First-principles data

| Crystal | Space group | Theory | Remark | net magnetic moment μ [μ_B/atom] |
|---|---|---|---|---|
| Hf2Zr2Tl3B3 | P3m1 | r2SCAN | - | 0.0 |
| KLa6Hf10Se6S20 | C2/m | r2SCAN | - | 0.0 |
| monoclinic Co8OsO4(SO4)7 | Pm, No. 6 | r²SCAN+U | the magnetic order is undecided | 0.2 |
| monoclinic BiIn2O3F3 | P2/c, No. 13 | r2SCAN | - | 0.0 |
| tetragonal BaPdGe3 | I4mm, No. 107 | r2SCAN | - | 0.0 |
| PtZnSi | F-43m | r2SCAN | - | 0.0 |
| tetragonal molybdenum digermanide | - | r²SCAN+rVV10 | - | 0.0 |
| rock-salt TaC | Fm-3m | LDA | - | 0.0 |
| monoclinic Pt7Cu3Al2 | C2/m, No. 12 | r2SCAN | - | 0.0 |
| triclinic TiNbO3(PO4) | P1, No. 1 | r2SCAN | - | 0.0 |
| triclinic Sr4HfIr2TaO12 | P-1, No. 2 | r2SCAN | - | 0.1 |
| cubic Be49C17N10 | F-43m, No. 216 | r²SCANh | - | 0.0 |
| orthorhombic Ga4SbAsP2 | Pmn2_1, No. 31 | r²SCAN+rVV10 | - | 0.0 |
| Co3NiIr4As24 | R-3 | r2SCAN | - | 0.0 |
| orthorhombic SiTeS | I2_12_12_1, No. 24 | r²SCAN+rVV10 | - | 0.0 |
| monoclinic Co3Ir2Ga4Al | C2/m, No. 12 | r2SCAN | - | 0.0 |